Calculations on tetragonal HfP2ScV2 in I4mm, #107 with r²SCAN (remark: without LO-TO splitting) yield a highest zone-center phonon of 378 cm⁻¹.
Calculations on tetragonal ordered Rb1.5K0.5Te in P-4m2, #115 with PET-MAD-S 1.6 (machine-learned potential) yield an elastic constant C44 of 5.24 GPa, a Poisson's ratio (Hill average) of 0.294, a longitudinal speed of sound in a polycrystal of 2.597 km/s, a transverse speed of sound in a polycrystal of 1.404 km/s and an elastic Debye temperature of 126.6 K.
With SevenNet-l3i5 (machine-learned potential), we obtain for tetragonal BCuS4Zn2 in I-4, #82 a bulk modulus of 77 GPa.
With SevenNet-l3i5 (machine-learned potential), we obtain for Ti3C2Ge in P63/mmc (-1.6% biaxial strain in the (0001) plane) an energy relative to the unstrained cell of 7.535 meV/atom and a mean in-plane stress, positive in tension of -6.263 GPa.
With GFN1-xTB (tight binding), we obtain for InAlP2 in P-4m2 (+1% biaxial strain in the (001) plane) an energy relative to the unstrained cell of 1.234 meV/atom and a mean in-plane stress, positive in tension of 0.825 GPa.
With PBEsol, we obtain for ZrVSi2O7 in C2 a volume of 11.5 Å³ per atom.
With PBEsol, we obtain for tetragonal Ge2Ru2SrY in P4mm, #99 (at the lattice parameters of SrCaRu2Ge2) a phonon-limited resistivity at 300 K of 86.2 μΩ cm.
Calculations on tetragonal FeTi4 in I4/m, #87 with r²SCAN+rVV10 yield a formation energy of -0.06 eV per atom.
With HSE06, we obtain for tetragonal MgOScY2 in P4/mmm, #123 a volume of 21.0 Å³ per atom.
With rVV10, we obtain for WMo3Se8 in P-6m2 (-0.75% uniaxial strain along [11-20]) (remark: without LO-TO splitting) a highest zone-center phonon of 331 cm⁻¹.
With SevenNet-0 (machine-learned potential), we obtain for tetragonal Ag4BCu2Sc2 in I4/mmm, #139 a lowest optical phonon at the zone centre (negative if imaginary) of -33.83 cm⁻¹.
Calculations on BaIrAsO6 in P312 with PBEsol yield a magnetic moment of 0.22 μB per atom.